Computed values

ωB97M-V//r2SCAN+rVV10 with a CCSD(T) cluster correction gives the etch step (*O)3Si(OH) + HF(g) + NH3(g) → (*O)2SiF(OH) + *OH + NH3(g) (HF breaking the Si-O back bond, with NH3 as the proton's relay) on hydroxylated α-cristobalite SiO$_{2}$(101) surface with a single-silanol density of 4.9 OH/nm² (1.63 nm² supercell) (remark: not checked against measurements; a proton is already shared or passed in the adsorbed state; other bonds change too) a coadsorption energy of the two molecules before reaction (negative = bound) of -1.47 eV.
HSE06-D3(BJ)//r2SCAN+rVV10 with a ωB97M-V cluster correction predicts that the etch step (*N)ZrF3 + HF(g) + H2O(g) → *NH + H2O(g) + ZrF4(g) (HF breaking the last Zr-N back bond, with H2O as the proton's relay; once the site has reacted with 2 HF; Zr in place of the reacting Si atom; the site also has a dative bond to *NH2) on β-Si$_{3}$N$_{4}$(0001) slab capped with 6.0 NH$_{2}$/nm² and 6.0 NH/nm² (cell area 1.50 nm²) (remark: not checked against measurements) has a coadsorption energy E$_{coads}$ of both reactant molecules (negative = bound) of -1.47 eV, a reaction energy from separated reactants to separated products of 0.51 eV, a reaction energy from separated reactants to adsorbed products of -2.12 eV and an energy required to desorb both gaseous products of 2.63 eV.